dissociation of adsorbed Hf(NH3)Cl into adsorbed Hf(NH3) and Cl on the Hf/N-terminated HfN(100) surface by rev-vdW-DF2 => r(Hf···Cl) of the scissile bond in the transition structure 3.49 Å, ν_imag of the transition state (magnitude, slab frozen) 59 cm⁻¹, q_ads(TS), net Bader charge -0.25 e, zero-point vibrational energy correction to the forward reaction barrier 0.00 eV